## (110) AgIn$_{4}$ surface [I4/m, #87], 9.8 Å film
r2SCAN results
theoretical VBM–CBM gap: 0.00 eV